DFT results

TlMgGaCl6 [P312] / vdW-DF2 / volume: 29 Å³/atom